First-principles data

Compound, Symmetry, System, Functional, Remark, Result
CdHgS2, No. 5, "+2.4% biaxial strain in the (010) plane, other dimensions held", HSE12, -, calculated lowest direct bandgap 2.019 eV
CaAuCuGe2, I-4m2, -, BLYP, -, E_form -0.36 eV/atom
LuFCl2, No. 15, -, HSE06+BSE, doubtful, exciton binding energy (lowest direct state) 0.740 eV; n_BSE(589 nm) 1.998
InAl3PAs3, No. 25, at 8 GPa, HSE12s, -, calculated lowest direct bandgap 1.849 eV